Simulation summary

crystal, system, functional, remark, increase in Gibbs energy at 25 °C across the pair of points setting the barrier in ωB97M-V [kJ/mol]
Si-N bond-breaking reaction in wet etching of silicon nitride by aqueous F⁻ (cluster model Si(NH2)(OH)2-N(SiH3)2), "3 additional explicit water molecules, 1 M etchant, associative mechanism", B3LYP-D4/C-PCM, this method missed its lab check; ωB97M-V's Si-N barriers are far below those from measured etch rates, 96.5
H3PO4-mediated Si–N bond hydrolysis in Si(CH3)3–NHSiH3 (SiCN cluster model) in water, "microsolvated by 3 additional H2O, c(etchant) = 1 mol/L, direct path without an adduct", B3LYP-D4/C-PCM, this method missed its lab check; ωB97M-V's Si-N barriers are far below those from measured etch rates, 55.6